{"formula": "Hg2SSe", "sg": "Pmc21", "xc": "PET-MAD-S 1.6 (machine-learned potential)", "average volume per atom [Å³ per atom]": 28}
{"formula": "CsCu2Br3", "sg": "Cmcm", "case": "neutral Cs vacancy, 24-atom cell", "xc": "DFT (PBE)", "net spin magnetic moment per cell [μ_B]": 1, "maximum local spin moment [μ_B]": 0.092}
{"formula": "Al2GaInN4 (11-20) surface", "sg": "P3m1", "case": "4.8 Å thick film", "xc": "HSE06@PBE", "E_vac − E_VBM [eV]": 6.1}
{"formula": "hexagonal trilithium phosphide", "case": "Se incorporated on the P sublattice (Se_P), 1 out of 6", "xc": "DFT (r2SCAN)", "remark": "doubtful", "ΔE_sub [eV]": -0.2}
{"formula": "CaF2", "sg": "Fm-3m", "case": "neutral F vacancy, 24-atom cell, Ca-rich", "xc": "DFT (PBEsol)", "defect formation enthalpy ΔHf [eV]": 0.7}
{"formula": "BiSb3Te6", "sg": "Cm", "case": "freestanding sheet, 2 ML", "xc": "PBE+D3", "conduction band minimum below the vacuum level [eV]": 4.3}
{"formula": "WC-type molybdenum monophosphide (11-20) surface", "case": "9.6 Å thick film", "xc": "DFT (PBEsol)", "density of electronic states g(E) within roughly 0.2 eV on either side of the Fermi level [states/eV per atom]": 0.893}
{"formula": "Sr3P4", "sg": "Fdd2", "case": "(010) surface, 12.9 Å film", "xc": "HSE06@PBE", "E_vac − E_VBM [eV]": 3.6}
{"formula": "AlAsGaSb (11-20) surface", "sg": "P3m1", "case": "4.2 Å thick film", "xc": "PBE+D3(BJ)", "conduction band minimum below the vacuum level [eV]": 3.6}
{"formula": "Mo5B6", "sg": "Cmmm", "case": "V substituting for Mo (site 1 of 3), 20% V", "xc": "DFT (r2SCAN)", "density of electronic states g(E) within roughly 0.4 eV on either side of the Fermi level [states/eV per atom]": 0.391}
{"formula": "GeSb2Se4", "case": "As substituting for Se (next to 3 Ge) in a sheet, 1 in 16", "xc": "DFT (PBEsol)", "lattice constant a [Å]": 3.943, "z_max − z_min of the atomic positions [Å]": 10.32, "average bond length at the dopant site (3 nearest neighbors) [Å]": 2.551, "per-atom area change ΔA/A0 [%]": -0.244}
{"formula": "C2Mo3P", "sg": "R32", "case": "neutral vacant C site (Va_C), 24-atom simulation cell", "xc": "DFT (PBEsol)", "density of electronic states g(E) within roughly 0.4 eV on either side of the Fermi level [states/eV per atom]": 0.467}
{"formula": "CN4Si2", "sg": "Aea2", "xc": "non-SCC DFTB (tight binding)", "average volume per atom [Å³ per atom]": 12}
{"formula": "In2B2AsP3", "sg": "Pm", "case": "Zn substituting for In (next to 1 As and 3 P), 1 in 8", "xc": "PBE+D3(BJ)", "remark": "doubtful: it includes the strain energy of another functional's geometry", "ΔE_sub [eV]": -0.9}
{"formula": "Pb2SSe", "sg": "R-3m", "case": "P incorporated on the S sublattice (P_S), 1 out of 7", "xc": "DFT (PBE)", "lattice constant a [Å]": 4.317, "c lattice constant [Å]": 21.08, "average bond length at the dopant site (6 nearest neighbors) [Å]": 2.941, "relative change in volume per atom [%]": -0.657}
{"formula": "Hf2N4TiZr (010) surface", "sg": "C2/m", "case": "4.7 Å thick film", "xc": "DFT (PBEsol)", "remark": "doubtful: the cell isn't fully relaxed", "density of electronic states g(E) within roughly 0.2 eV on either side of the Fermi level [states/eV per atom]": 0.558}
{"formula": "Ni2Sc2SnTe (11-20) surface", "sg": "R3m", "case": "4.3 Å thick film", "xc": "DFT (LDA)", "conduction band minimum below the vacuum level [eV]": 3.7}
{"formula": "Ge3Si4Sn", "sg": "Pmm2", "xc": "DFT (LDA)", "lattice constant a [Å]": 3.966, "lattice constant b [Å]": 3.968, "c lattice constant [Å]": 11.24}
{"formula": "GeSi3", "sg": "P3m1", "case": "neutral vacant Si site (Va_Si) (site 7 of 9), 36-atom simulation cell", "xc": "TPSS", "calculated E_LUMO − E_HOMO [eV]": 0.000}
{"formula": "rock-salt ScBi", "sg": "Fm-3m", "case": "(001) surface, 11.9 Å film", "xc": "DFT (LDA)", "remark": "doubtful: it includes the strain energy of another functional's geometry", "surface energy σ [J/m^2]": 0.7}
{"formula": "copper indium ditelluride (11-20) surface", "sg": "P3m1", "case": "6.6 Å thick film", "xc": "hybrid DFT (HSE06)", "calculated band gap Eg [eV]": 1.1, "experiment": "bulk CuInTe2 (chalcopyrite, I-42d): band gap 0.95 eV (298 K)"}
{"formula": "2H-carborundum (10-10) surface", "sg": "P6_3mc", "case": "d_slab = 16.0 Å, hydrogen termination", "xc": "PBE+D4", "E_vac − E_VBM [eV]": 4.9}
{"formula": "GeI16Pb6Sn", "case": "freestanding sheet", "xc": "r2SCAN+D3(BJ)", "remark": "doubtful: it includes the strain energy of another functional's geometry", "enthalpy of mixing from the two-dimensional end members Pb3SnI8 and Pb3GeI8 of the same structure type [meV atom⁻¹]": -0.077}
{"formula": "titanium disulphide", "sg": "P-3m1", "xc": "PBE+D3(BJ)", "Fermi-surface average of vF [10⁵ m/s]": 3.330}
{"formula": "LiH2N", "sg": "C2", "case": "O substituting for N, 1 in 8", "xc": "DFT (PBEsol)", "lattice constant a [Å]": 7.012, "lattice constant b [Å]": 10.24, "c lattice constant [Å]": 5.175, "average bond length at the dopant site (2 nearest neighbors) [Å]": 1.016, "relative change in volume per atom [%]": 6.498}
{"formula": "Heusler InMnNi2 (110) surface", "case": "4.3 Å thick film", "xc": "PW91", "density of electronic states g(E) within roughly 0.2 eV on either side of the Fermi level [states/eV per atom]": 0.693, "spin polarisation near the Fermi level [%]": -14.82, "maximum local spin moment [μ_B]": 3.648}
{"formula": "SrIrO3", "sg": "Cmcm", "case": "neutral O vacancy (4-fold site), 30-atom cell", "xc": "DFT (PBE)", "maximum host-atom displacement Δr_max [Å]": 0.057}
{"formula": "AuPd (11-20) surface", "sg": "P-6m2", "case": "7.0 Å thick film", "xc": "DFT (PBE)", "work function φ [eV]": 5.0}
{"formula": "AuCuSn8", "sg": "C222", "case": "(100) surface, 6.4 Å film", "xc": "DFT (PBEsol)", "work function φ [eV]": 4.1}
{"formula": "CoFeNi (010) surface", "sg": "Imm2", "case": "5.3 Å thick film", "xc": "DFT (PBEsol)", "work function φ [eV]": 4.8}
{"formula": "Al3CoNi2", "sg": "P-3m1", "xc": "DFT (PBE)", "D_calc [g/cm^3]": 5.953, "⟨dNN⟩ [Å]": 2.477, "lattice constant a [Å]": 4.073, "c lattice constant [Å]": 4.995, "avg. distance from Ni to its 8 NNs [Å]": 2.496, "avg. distance from Co to its 8 NNs [Å]": 2.493}
{"formula": "NbS3Se3W2", "sg": "Cm", "case": "freestanding sheet, 1 layer thick", "xc": "PBE+D3(BJ)", "⟨dNN⟩ [Å]": 2.455, "z_max − z_min of the atomic positions [Å]": 3.495, "lattice constant a [Å]": 3.286, "lattice constant b [Å]": 17.04}